## Nb2HfN3 [I4/mmm]
DFT-LDA results
volume per atom: 10.6 Å3/atom